According to r2SCAN, with a whole hole, ZnAlNOF6 (space group Pnma) (element: N, hole: whole) has a first inflection of the N K edge with a whole hole of 401.5 eV, a first peak of the N K edge with a whole hole of 401.8 eV, a cross-section at the first peak of the N K edge with a whole hole of 16.508 Mb and a tallest peak of the N K edge with a whole hole of 401.8 eV.
According to r2SCAN, with a whole hole, sinoite (Si2ON2) (element: N, hole: whole) has a first inflection of the N K edge with a whole hole of 402.2 eV, a first peak of the N K edge with a whole hole of 402.9 eV, a cross-section at the first peak of the N K edge with a whole hole of 2.195 Mb and a tallest peak of the N K edge with a whole hole of 402.9 eV.